[DD-PBE0 on HSE06 geometries] cubic diamond (C), (Sn_C + Be_C) complex, charge +1, spin 1/2, about Cs symmetry, nucleus: C with 3 C at 1.50 to 1.52 Å and 1 Sn at 2.00 Å, with the most spin, mean of 2 alike: isotropic ¹³C hyperfine coupling constant = 27.1 MHz, ¹³C anisotropic hyperfine parameter b (A∥ = a + 2b) = 21.9 MHz, net spin within the atom's Voronoi cell = 0.178 electrons
[PBEsol on HSE06 geometries] 4H-SiC, (P_Si + Cl_C) complex, 4H polytype, charge +1, spin 1/2, on the hexagonal site of C and the hexagonal site of Si, about Cs symmetry, nucleus: C with 4 Si at 1.83 to 1.90 Å, 1.83 Å from the atom with the most spin: isotropic ¹³C hyperfine coupling constant = 24.5 MHz, ¹³C anisotropic hyperfine parameter b (A∥ = a + 2b) = 1.26 MHz, net spin within the atom's Voronoi cell = 0.027 electrons